According to r²SCAN, KPbIrH6 [P3m1, trigonal] has an electron effective mass m* of 0.72 m_0.
At the AM05 level, Al7As5Sb2 [I-4m2, tetragonal] shows an electron effective mass m* of 0.17 m_0.
According to r²SCAN, Al4Sb3As [P21, monoclinic] (remark: doubtful: the gap is so narrow that the bands may be inverted) has an electron effective mass m* of 0.05 m_0.
At the HSE06 level, AgCuAl2Se4 [I-42m, tetragonal] shows an electron effective mass m* of 0.17 m_0.
At the TASK level, Cs2SrPbCl6 [Fm-3m, cubic] shows an electron effective mass m* of 0.78 m_0.
According to r²SCAN, Rb2P5N [Fmmm] (remark: doubtful) has an electron effective mass m* of 1.00 m_0.
According to rVV10, AuTlI2Br2 [C2/c] (remark: doubtful: the gap is so narrow that the bands may be inverted) has an electron effective mass m* of 0.49 m_0.
At the r2SCAN+D3(BJ)-ATM level, WSi3O8 [Immm] (remark: doubtful: the gap is so narrow that the bands may be inverted) shows an electron effective mass m* of 2.21 m_0.
At the MS0 level, NaLaTe2 [R-3m, rhombohedral] shows an electron effective mass m* of 0.52 m_0.
According to MS0, CsAgI2 [P4/nmm, tetragonal] has an electron effective mass m* of 0.42 m_0.
According to r²SCAN, BaCaW2O8 [I-4, tetragonal] (remark: doubtful) has an electron effective mass m* of 2.10 m_0.
According to r²SCAN, CsRb2Au3Bi2 [R-3m] has an electron effective mass m* of 0.31 m_0.
At the r2SCAN+D4 level, InGaSe2 [Cc, monoclinic] (remark: doubtful) shows an electron effective mass m* of 0.26 m_0.
According to HLE17, Ba2MgF6 [I4/mmm, tetragonal] has an electron effective mass m* of 0.83 m_0.
At the r2SCAN+D3(BJ) level, Sn2GeS3Se3 [P3m1] shows an electron effective mass m* of 0.44 m_0.
At the r²SCAN level, Cs2HgSiSe4 [I-42m, tetragonal] (remark: doubtful) shows an electron effective mass m* of 0.40 m_0.
According to HISS, SbAsO4 [I41md, tetragonal] has an electron effective mass m* of 0.57 m_0.
According to r²SCAN, BaSrPb2O6 [Imm2, orthorhombic] has an electron effective mass m* of 0.43 m_0.
At the HSE06 level, SrCaSi [F-43m] shows an electron effective mass m* of 0.48 m_0.
At the MS-B86bl level, LaCu2BiO2S2 [P4mm] shows an electron effective mass m* of 0.27 m_0.
At the HISS level, cadmium gallium oxide (CdGa2O4) [Imma, orthorhombic] shows an electron effective mass m* of 0.27 m_0.
At the HSE06 level, Cs2SrCdBi2 [P-4m2] shows an electron effective mass m* of 0.10 m_0.
According to PBEsol, PbZn3Se4 [R3m, rhombohedral] has an electron effective mass m* of 0.56 m_0.
According to LAK, ScAuO2 [P63/mmc, hexagonal] (+1% biaxial strain in the (0001) plane, other dimensions held) has an electron effective mass m* of 0.65 m_0.
According to PBEsol, Na2GaI3 [Immm] (remark: doubtful) has an electron effective mass m* of 0.32 m_0.
According to LDA, Ag2MnSiS3Se [Cm, monoclinic] (remark: doubtful: the gap is so narrow that the bands may be inverted) has an electron effective mass m* of 2.45 m_0.
At the mBEEF level, GeHfO3 [P21/m, monoclinic] shows an electron effective mass m* of 0.83 m_0.
At the mBJ level, InZnF3 [Pm-3m, cubic] shows an electron effective mass m* of 0.50 m_0.
According to r²SCAN, CsMgSbCl6 [P312, trigonal] has an electron effective mass m* of 1.51 m_0.
According to PBEsol, RbAlSi [P-6m2, hexagonal] has an electron effective mass m* of 0.27 m_0.
According to HSE06+D3(BJ), Ga2Se2S [Cm, monoclinic] has an electron effective mass m* of 0.20 m_0.
At the TASK level, Ga3AlPSb3 [Amm2, orthorhombic] shows an electron effective mass m* of 0.06 m_0.